DFT results

cubic Zn<sub>4</sub>SnSiO<sub>8</sub> (F-43m) was studied in vdW-DF-cx, where its electron band mass equals 0.23 m₀.
Within DFT-PBE, a (111)-oriented film of Cu (roughly 10 Å in thickness, outermost Cu sites occupied by Ni) is found to have a mean density of states in a window of roughly ±0.2 eV centred on E<sub>F</sub> of 0.974 states/eV per atom.
A freestanding sheet of WMoTe<sub>4</sub> was studied in DFT-PBEsol, where its valence band maximum below the vacuum level equals 4.84 eV.
orthorhombic Ta<sub>2</sub>VC<sub>3</sub>(010) surface (Immm) (6.5 Å thick) was studied in DFT-PBE, where its WF equals 3.44 eV.